Task: estimate the r2SCAN+rVV10 result for trigonal MgO₂H₂(0001) on cubic Cu₃NbS₄(110).
Answer: shortest nearest-neighbor distance across the interface 1.96 Å

Task: estimate the r2SCAN+rVV10 result for hexagonal LaZn₅(0001) on cubic ZnS(110).
Answer: shortest nearest-neighbor distance across the interface 2.30 Å and dipole potential step across the interface -0.143 eV

Task: estimate the r2SCAN+rVV10 result for P6/mmm YSi2(10-10) on Fm-3m MgO(100).
Answer: shortest nearest-neighbor distance across the interface 1.81 Å and dipole potential step across the interface 1.41 eV

Task: estimate the r2SCAN+rVV10 result for P2/c ZnWO4(010) on I-42d SiO2(001).
Answer: shortest nearest-neighbor distance across the interface 1.72 Å and dipole potential step across the interface -3.08 eV